DFT results

formula & space group & case & method & density of states N(E) averaged over approximately E$_F$ ± 0.2 eV [states/eV per atom] \\
\hline
hexagonal WSb & P6$_3$/mmc & keeping the CrSb lattice & RPBE & 1.085 \\